DFT results

dissociation of Ru(acac)3* into Ru(acac)2* and acac* on Ru(101̄5) with 5.9 preadsorbed Al atoms per nm², 1.69 nm² cell, acac: acetylacetonate by rev-vdW-DF2 (remark: this method missed its lab check on clean surfaces' barriers; a lower path, on which other bonds change too, may exist) => reaction barrier measured from the adsorbed reactant 1.52 eV, E_TS − E(gas-phase reactant) -1.32 eV